First-principles data

According to transition-state theory on optB88-vdW//r2SCAN+rVV10, butanal adsorbed on pristine (100) surface of TiN (1.16 nm² cell, gas at 10 Pa) (remark: not checked against measurements) has a log10 of the equilibrium fractional coverage by the intact molecule, ignoring reactions (250 °C) of -1.4.
At the transition-state theory on r2SCAN-D4//PBE0-D3(BJ) level, the gas-phase reaction P(OiPr)3 + NH3 → P(NH2)(OiPr)2 + iPrOH (remark: not checked against measurements; the barrier from the reactants' complex may be much higher) shows a log10 of the rate per molecule in s⁻¹ under 100 Pa of the co-reactant (200 °C) of -20.5, a log10 of the rate per molecule in s⁻¹ under 100 Pa of the co-reactant (300 °C) of -16.6 and a log10 of the rate per molecule in s⁻¹ under 100 Pa of the co-reactant (400 °C) of -13.8.
According to HSE06 ΔSCF on r2SCAN geometries, the nearest metal to an H on metal at interstitial H (charge -1) in Ga2O3 in the amorphous state (remark: not checked against measurements; a learned potential made the glass; without the cell's charged background, about 0.2 eV higher per unit of positive charge; some sites aren't minima in HSE06; some sites include a lasting rearrangement of the glass; most sites probably have a lower form) has a core-level Ga 2p binding-energy shift (relative to its element's mean in the defect-free film, mean over 16 sites where that is Ga) of -0.38 eV, a core-level Ga 2p binding-energy shift (relative to its element's mean in the defect-free film, lowest of 16 sites where that is Ga) of -0.92 eV, a core-level Ga 2p binding-energy shift (relative to its element's mean in the defect-free film, highest of 16 sites where that is Ga) of 0.11 eV, a core-level Ga 2p binding-energy shift (relative to its element's mean in the defect-free film, mean over the 9 sites where it's bonded to 3 O and 1 H) of -0.23 eV and a core-level Ga 2p binding-energy shift (relative to its element's mean in the defect-free film, mean over the 6 sites where it's bonded to 4 O and 1 H) of -0.50 eV.
According to transition-state theory on r2SCAN-D4//PBE0-D3(BJ), the gas-phase reaction SiH2Me2 + HF → SiH2MeF + CH4 (remark: not checked against measurements; the barrier from the reactants' complex may be much higher) has a log10 of the rate per molecule in s⁻¹ under 100 Pa of the co-reactant (200 °C) of -10.8, a log10 of the rate per molecule in s⁻¹ under 100 Pa of the co-reactant (300 °C) of -8.4 and a log10 of the rate per molecule in s⁻¹ under 100 Pa of the co-reactant (400 °C) of -6.7.